First-principles data

* V3O5F (space group Pc): r²SCAN+U+rVV10 net magnetic moment μ 0.44 μB per atom